Calculated properties

## otherwise clean GaAs(110), reaction C2H5* → H* + C2H4(g) (β-hydride elimination; the group's β H atom goes to a surface As atom that is bonded to its site) at two bonded surface atoms (Ga-C2H5 and bare As), 1.35 nm² cell
rev-vdW-DF2//r2SCAN+rVV10 results
remark: not checked against measurements
reaction energy (to the separated products): 1.36 eV
reaction energy (to the adsorbed products, before desorption): 1.10 eV
desorption energy of the gaseous product: 0.25 eV

## otherwise pristine Si(001)-2×1 surface except for one C atom located just underneath the site, reaction SiH2* → SiH* + H* (decomposition of an adsorbed fragment; the group's H moves to a surface Si atom that is bonded to its site) bridging neighbouring atoms of two dimers in one row (Si and Si), surface cell area 2.36 nm²
r2SCAN+rVV10 results
remark: not checked against measurements; a state with two lone dangling bonds may have a lower, spin-polarized form
reaction energy: -0.09 eV

## oxygen vacancy in Pt(111)/a-Al2O3/Pt(111) stack, in a-Al2O3, 9.0 Å from the outermost atomic plane of the electrode at interface 2, coordinated by 3 Al, 9.9×10¹³ cm⁻²
HSE06 results
remark: one site in one model; run without spin
number of Bader electrons that the electrode gains from the defect: 1.35
shortest distance across the vacancy, Al-Al: 3.23 Å

## α-AlF3(01-12) at its fivefold site, ligand transfer F* + AlCl3 → Cl* + AlFCl2, which hands Cl to a top Al atom (originally bonded to 5 F), 1.92 nm² cell
rev-vdW-DF2//r2SCAN+rVV10 results
remark: not checked against measurements
adsorption energy before reaction (negative if bound): -2.38 eV

## otherwise uncovered Si0.25Ge0.75(001)-2×1, commensurate with the silicon lattice at −3.0% strain, reaction H* + H* → H2(g) (recombinative desorption) at neighbouring atoms of two dimers in one row (Si-H and Si-H), surface cell area 2.36 nm²
RPBE//r2SCAN+rVV10 results
remark: not checked against measurements; a state with two lone dangling bonds may have a lower, spin-polarized form; one random arrangement of the alloy
reaction energy (to the separated products): 1.30 eV
reaction energy (to the adsorbed products, before desorption): 1.32 eV
desorption energy of the gaseous product: -0.02 eV

## a-InGaZnO4 at a low density of 5.24 g/cm³, O vacancy (charge +1; the missing O was bonded to 2 In, 1 Ga and 1 Zn; nearest metals Ga at 1.8 Å, Zn at 2.3 Å, In at 2.4 Å, In at 3.1 Å and Ga at 3.7 Å)
HSE06 on r2SCAN geometries results
remark: not checked against measurements; a learned potential made the glass; this form is never the stable one in HSE06
standard deviation of the whole ESR pattern from In, Ga and H hyperfine splittings: 85.8 mT
standard deviation of the whole ESR pattern from In, Ga and H hyperfine splittings (without the nucleus that adds most): 28.3 mT
participation ratio of the spin (as a share of a cell of about 170 atoms): 0.032

## H2S on Pt(111) with one fcc-hollow O per four surface Pt atoms in a (2×2) arrangement, adsorbed without dissociation, 0.94/nm²
r2SCAN+rVV10 results
deformation energy of the surface: 0.10 eV
deformation energy of the adsorbate: 0.01 eV
interaction energy of the deformed adsorbate and surface: -1.36 eV
nonlocal dispersion term of the adsorption energy: -0.27 eV
zero-point energy change on adsorption: 0.10 eV
highest harmonic wavenumber of the adsorbate: 2579 cm-1

## an isolated pair of neutral Be and Rh atoms, lowest electronic state found, relative to the separate atoms
scalar-relativistic Hartree-Fock results
remark: not checked against measurements
interaction energy (0.4 Å apart): 733.6 eV
interaction energy (0.45 Å apart): 527.2 eV
interaction energy (0.5 Å apart): 388.4 eV
interaction energy (0.6 Å apart): 223.5 eV
interaction energy (0.7 Å apart): 133.6 eV
interaction energy (0.8 Å apart): 80.59 eV

## Pt cluster with 5 atoms on a free-standing MoS2 single layer containing V_S at one in 16 top S sites, lowest-energy geometry found, no chemical reaction with the support
PBEsol results
remark: the same calculation in r2SCAN+rVV10 missed its lab check
energy per atom relative to the bulk metal: 1.42 eV

## the gas-phase ligand exchange BBr3 + BH3 → BHBr2 + BH2Br
ωB97X-D3(BJ) results
reaction entropy at 298 K and 1 bar: 24.6 J/(mol K)
zero-point contribution to the reaction enthalpy: 6.1 kJ/mol

## Pt_3 on clean Ta-terminated θ-TaN(0001), lowest-energy geometry found, no chemical reaction with the support
PBEsol results
remark: the same calculation in r2SCAN+rVV10 missed its lab check
binding energy per atom against isolated adatoms (positive if bound): -0.02 eV
energy to detach one atom as an isolated adatom: 0.06 eV
energy per atom relative to the bulk metal: -1.30 eV

## NH3 on fluorinated β-Ga2O3(010) (2.9 terminal F and 8.7 bridging F per nm²), adsorbed without dissociation, 0.73/nm²
RPA@PBEsol//r2SCAN+rVV10 results
remark: not checked against measurements; the surface is metastable, as it has a lower form; a bond of the surface opens
adsorption energy (negative if bound): -2.08 eV

## antipolar o-ZrO2 (100) film (Pbca, freestanding, 6 cation layers thick), indices for (a, b, c) = (10.1, 5.3, 5.1) Å, substitutional NH on O sites, 2 per 27 Å² on each side
r2SCAN+rVV10 results
remark: not checked against measurements
spacing between cation layers 1 and 2 (counted from the surface, mean of both faces): 2.196 Å
spacing between cation layers 2 and 3 (counted from the surface, mean of both faces): 2.702 Å
spacing between cation layers 3 and 4 (counted from the surface, mean of both faces): 2.320 Å

## rock-salt MgO supercell with 4 of its 16 Mg atoms replaced by Be, one quasi-random cell, (111) film clamped to the lattice of TiN, space group P1, pseudocubic axes a ≤ b ≤ c
PBEsol on r2SCAN+rVV10 geometries results
remark: not checked against measurements; for one orientation of the dopants
mean Born effective charge of O along a: -1.94 e
mean Born effective charge of O along b: -1.95 e
mean Born effective charge of O along c: -1.94 e

## breaking of the Ga-N bond in a cluster model of GaN, Ga(OH)2(H2O)-NHGa(OH)2(H2O), on reaction with HF in the aqueous phase, 3 added explicit waters, c(etchant) = 1 mol/L, via initial addition of the new group to the metal
ωB97M-V/SMD//B3LYP-D4 results
remark: this method missed its lab check; the metal has fewer neighbors than in many solids, so may react far more easily than its film; the metal may hold too few waters; ωB97M-V's barriers on metals are below measured ones; forms with a further bridge, which can be much lower, were left out
Gibbs energy barrier at 25 °C (largest rise from the reactants or any minimum reached first): 53.2 kJ/mol
log10 of the Eyring rate per bond in s⁻¹ (25 °C, 1 mol/L of etchant): 3.5

## reaction Mo(CH2CHCH2)Cp(CO)2(g) + 14/3 O3(g) → Mo(s) + 6 CO2(g) + 4 CO(g) + 5 H2(g)
r2SCAN+rVV10//rev-vdW-DF2 results
remark: this method missed its lab check, putting depositions too far uphill
electronic reaction energy: -31.07 eV
reaction free energy with each gas at 1 bar (200 °C): -37.93 eV
reaction free energy with each gas at 1 bar (300 °C): -39.17 eV
reaction free energy with each gas at 1 bar (400 °C): -40.42 eV